First-principles data

According to transition-state theory on optB88-vdW//r²SCAN+rVV10, the reaction O-H* + Ru(cymene)(chd) → O-Ru(chd)(cymene·H)* (Ru(cymene)(chd) = (1,3-cyclohexadiene)(p-cymene)ruthenium) at a full inhibitor layer of acetic acid (bound by AcOH + OH* → C2H3O2* + H2O; 3.4 per nm²) on OH-terminated amorphous SiO<sub>2</sub> (4.1 OH nm⁻²) (1.45 nm² surface unit cell, gas-phase pressure of 10 Pa) (remark: not checked against measurements; an unconfirmed saddle; one patch of a glass that a learned potential made; the slab has a lower form; with estimated vibrations) has a lg(k/s⁻¹) for the reaction starting from the adsorbed state, 250 °C of -13.2.

At the r²SCAN-D4//ωB97X-D3(BJ) level, the gas-phase ion-pair formation e⁻ + Pt(MeCp)Me → PtMe⁻ + MeCp⁺ + e⁻ (remark: not checked against measurements; a ground state's spin is unsure) shows a thermochemical threshold at 0 K of 8.81 eV.

At the r²SCAN molecular dynamics level, the recoil ejection of Si from the surface of bare Si(111), with adatoms and rest atoms (2×2) (kick along the outward normal to the Si atom, which has 3 Si-Si bonds to the surface and lies 0.70 Å below the highest atom, 1.54 nm² cell at 0 K) (remark: this method missed its lab check on differences between elements' cohesive energies) shows a min. recoil energy required for ejection of 7.44 eV and a ratio of the threshold recoil energy T<sub>th</sub> to the fixed-atom removal energy E<sub>rem</sub> of 1.14.

According to r2SCAN meta-GGA, an oxygen monovacancy in A-type lanthanum(III) oxide (O site surrounded by 4 La atoms averaging 2.39 Å away, m<sub>tot</sub>(q = +2) = 0 μB, m<sub>tot</sub>(q = +1) = 1 μB, q = +1 not in its ground-state configuration) (remark: the host also self-traps holes; such energies were too low in their lab check) has a vertical emission energy for recombination of a valence band hole with the defect in charge state +1 of 2.03 eV and a vertical excitation energy from the VBM to the defect level, initial charge state +2 of 4.03 eV.

According to ωB97M-V/SMD//B3LYP-D4, the aqueous reaction of HF with B(OH)<sub>2</sub>-OSi(OH)<sub>3</sub> (a model cluster for borosilicate glass) that breaks the B–O bond (with 3 extra explicit water molecules and 1 M etchant, via an associative route) (remark: this method missed its lab check) has an electronic energy of the pre-reaction complex with respect to the separated reactants of -45.5 kJ/mol, an electronic energy of TS1 (B–F bond formation and H transfer) relative to the separated reactants of -11.4 kJ/mol, an electronic energy of formation of the first intermediate (adduct) from the isolated reactants of -48.4 kJ/mol, a ΔE<sub>elec</sub> of the H-transfer transition state TS2 vs. separated reactants of -27.1 kJ/mol, an electronic energy of the adduct intermediate IM2 with respect to the separated reactants of -29.4 kJ/mol and an electronic energy change from the separated reactants to transition state 3 (B-O bond dissociation) of -28.6 kJ/mol.

At the r²SCAN + transition-state theory with r²SCAN vibrations level, the Cu vacancy on Al/Cu-terminated C2/m CuAl(20-1) (ideal cut, cell with β = 125°) (remark: this method missed its lab check on pure metals' adatoms; a lower path may exist; a lower form of the defect may exist; another, rearranged cut of this plane is lower; this ideal face wouldn't be stable in equilibrium) shows a decimal logarithm of the defect diffusivity in cm²/s for surface migration along [0-10] at 300 °C of -13.3, a log10 of the surface-layer thickness–diffusivity product for mass transport (δD, cm^3 s^-1), 100 °C, along [0-10], at exact stoichiometry of -31.0, a log10 of the surface-layer thickness–diffusivity product for mass transport (δD, cm^3 s^-1), 300 °C, along [0-10], at exact stoichiometry of -23.3 and a log10 of the surface-layer thickness–diffusivity product for mass transport (δD, cm^3 s^-1), 400 °C, along [0-10], at exact stoichiometry of -21.1.

At the r²SCAN+rVV10 level, the reaction Ta-O + NH3 → Ta-NH2 + H-O of one molecule with one Ta-O bond in glassy Ta<sub>2</sub>O<sub>5</sub> (in the pristine host without the molecule, for one 2.13 Å bond chosen as representative, with 6 O around the target Ta and 3 Ta around the leaving O, at 98° and 147° to the bond) (remark: a learned potential made the glass) shows a net atomic charge on the attacked Ta (Bader) of 2.93 e and an atoms-in-molecules (AIM) net charge of the leaving oxygen of -1.28 e.

At the r2SCAN meta-GGA level, w-GaN with Zn at 12.5% of the metal sites and charge-balancing vacancies at 4.17% of the N sites (fully relaxed, one Ga<sub>42</sub>Zn<sub>6</sub>N<sub>46</sub> SQS, uniform switching through the layered hexagonal (P6_3/mmc) structure) shows a ½ΔP on switching, c-axis component of 124.5 μC/cm².

According to r2SCAN meta-GGA, Ga-substituted wurtzite AlN (8.33% cation-site substitution) (fully relaxed, one Al<sub>44</sub>Ga<sub>4</sub>N<sub>48</sub> SQS, uniform switching through the layered hexagonal (P6_3/mmc) structure) (remark: not checked against measurements) has a ΔE<sub>sw</sub> (switching barrier) of 266.0 meV per formula unit and an energy of the polarization-reversed state with respect to the starting state, for a fixed dopant arrangement of 0.0 meV per formula unit.

At the vdW-DF2 level, SiMe3(NHSiMe3) adsorbed on Ir(111), with a quarter layer of O in fcc hollows (2×2) (undissociated, 0.98 molecules/nm²) (remark: not checked against measurements) shows an adsorption energy, negative when adsorption is favourable of -0.83 eV.

At the ωB97X-D3(BJ) level, gaseous TiH3(SH)⁻ (doublet, anion of: trihydrido(sulfanyl)titanium) shows a zero point energy (ZPE) of 0.637 eV, a lowest harmonic vibrational frequency of 161 cm⁻¹ and a highest harmonic frequency ω<sub>max</sub> of 2708 cm⁻¹.

According to CCSD(T)//ωB97X-D3(BJ), the gas-phase oxidative addition RhCl(CO) + H2 → RhH2Cl(CO) (remark: the same calculation in ωB97M-V missed its lab check on activation energies; its basis overbinds saddles with such heavy atoms, so the barrier is probably too low) has a transition-state enthalpy relative to the separated reactants at 298 K for the triplet pathway of 110.5 kJ/mol.

At the RPBE//rev-vdW-DF2 level, detachment of CH<sub>3</sub>C(CH<sub>2</sub>)(CH<sub>3</sub>)N from the Mo adatom of Mo(CH<sub>3</sub>C(CH<sub>2</sub>)(CH<sub>3</sub>)N)* on Mo(110), with CH<sub>3</sub>C(CH<sub>2</sub>)(CH<sub>3</sub>)N remaining on the surface (remark: an earlier saddle may be higher) shows an E<sub>a</sub> from the adsorbed reactant of 0.23 eV.

According to r2SCAN meta-GGA, the Σ17 (223)[1-10] symmetric tilt grain boundary in rock-salt HfN (remark: a lower structure may exist) has a shortest Hf–Hf interatomic distance of 2.95 angstrom, a minimum Hf–N separation of 2.05 angstrom and a shortest N–N interatomic distance of 2.65 angstrom.

According to r2SCAN meta-GGA, an O atom (neighbours Ga at 1.82 Å (which has 4 O), In at 2.08 Å (5 O), In at 2.13 Å (5 O); 2.39 Å from the defect) at an O vacancy (charge +2; the missing O was bonded to 4 In; nearest metals In at 2.4 Å, In at 2.5 Å, In at 2.6 Å, In at 3.1 Å and In at 3.2 Å) in In-Ga-O in the amorphous phase (In:Ga at. ratio 3:1) (remark: such values missed their lab check; a learned potential made the glass; includes a lasting rearrangement of the glass) has a ¹⁷O quadrupole coupling constant (C_Q) of 4.99 MHz and an electric-field-gradient (EFG) asymmetry η of 0.19.

According to r2SCAN meta-GGA, a Zn atom (bonded to 4 O; 2.95 Å from the defect) at interstitial H (charge -1; as a hydroxyl; nearest metals Zn at 2.4 Å, Zn at 2.4 Å, Zn at 2.4 Å, Ga at 2.9 Å and Zn at 2.9 Å) in Ga-Zn-O in the amorphous phase (Ga:Zn at. ratio 1:5) (remark: not checked against measurements; a learned potential made the glass; metals trap two of the electrons, and in HSE06 such forms are almost never as stable as charge +1; without the cell's charged background, about 0.2 eV higher per unit of positive charge; with the core hole its sign may differ) has an initial-state Zn 1s core-level shift (CLS) from the mean Zn binding energy in the defect-free film of -0.09 eV and an initial-state Zn 1s core-level binding energy shift relative to the same atom in the defect-free structure of 0.15 eV.

At the r2SCAN meta-GGA level, an O atom (bonded to 1 In and 2 Ga; 3.50 Å from the defect) at interstitial H (charge +1; as a hydroxyl; nearest metals Ga at 2.4 Å, Zn at 2.6 Å, Ga at 2.6 Å, Ga at 3.1 Å and Zn at 3.1 Å) in non-crystalline InGaZnO<sub>4</sub> (remark: not checked against measurements; a learned potential made the glass; without the cell's charged background, about 0.2 eV higher per unit of positive charge; with the core hole its sign may differ) shows an initial-state O 1s core-level shift (CLS) from the mean O binding energy in the defect-free film of 0.32 eV and an initial-state O 1s core-level binding energy shift relative to the same atom in the defect-free structure of 0.26 eV.

According to transition-state theory on rev-vdW-DF2//r²SCAN+rVV10 (no better than guessing on published processes), the initial uptake of methoxo(methyl)bis(methylcyclopentadienyl)hafnium after the inhibitor acetic acid (100 Pa; a layer with a one-molecule gap in each cell wherever it stays) on bare Cu(111) versus amorphous SiO2 with 4.1 OH per nm² (precursor at 10 Pa) (remark: this method missed its lab check on sticking probabilities; first steps on ideal surfaces, not a film's selectivity; one patch of a glass that a learned potential made; the reference surface relaxed to a lower form; the slab has a lower form; this approach missed its lab check on selectivity; uptake on Cu(111) is rough) has a log10 of the uptake selectivity for Cu(111) over SiO<sub>2</sub> (ratio of rates) at 150 °C of -11.0.

According to RPBE//rev-vdW-DF2, CH<sub>3</sub>CH(CH<sub>2</sub>)NCHCNCCH<sub>2</sub> on Ni-terminated delta-Ni<sub>2</sub>Si(100) (axes b < a < c) (remark: the same calculation in rev-vdW-DF2 missed its lab check) has an energy of formation from CH<sub>4</sub>(g), NH<sub>3</sub>(g) and H<sub>2</sub>(g) of 11.23 eV.

According to a collision-limit estimate on ωB97M-V//PBE0-D3(BJ), the gas-phase reaction WF6(NHMe2) → WF6 + HNMe2 (remark: not checked against measurements) has a common logarithm of an upper bound on the high-pressure-limit rate constant in s⁻¹ at 200 °C of 11.7 and a common logarithm of an upper bound on the high-pressure-limit rate constant in s⁻¹ at 300 °C of 12.9.

According to r²SCAN+rVV10, pseudomorphic Ni/Au(110) (remark: this method missed its lab check on wetting; two layers have merged into one denser, buckled layer; includes a change of the substrate itself; a form with a torn or sheared substrate is lower) has a ΔE per atom for adding monolayer 2 from unstrained bulk metal of 0.85 eV.

At the HSE06 on r²SCAN geometries level, an O atom (bonded to 4 Zn; 3.01 Å from the defect) at interstitial H (charge -1; as a hydroxyl; nearest metals In at 2.5 Å, Zn at 2.7 Å, Zn at 2.7 Å, Zn at 2.7 Å and Zn at 2.7 Å) in amorphous In-Ga-Zn oxide (In:Ga:Zn = 1:1:4) (remark: such values missed their lab check; a learned potential made the glass; metals trap two of the electrons, and in HSE06 such forms are almost never as stable as charge +1; includes a lasting rearrangement of the glass) shows a ¹⁷O quadrupole coupling constant (C_Q) of -2.42 MHz.

According to PBE0-D3(BJ)//ωB97X-D3(BJ), the gas-phase dissociation Mo(CO)4(PMe3) → Mo(CO)4 + PMe3 (remark: not checked against measurements) has a bond dissociation energy (BDE) at 0 K of 1.95 eV.

At the PBE0-D3(BJ)//ωB97X-D3(BJ) level, the gas-phase dissociative electron attachment e⁻ + TiOI2 → TiOI + I⁻ (remark: not checked against measurements) shows a thermochemical threshold at 0 K of 0.02 eV.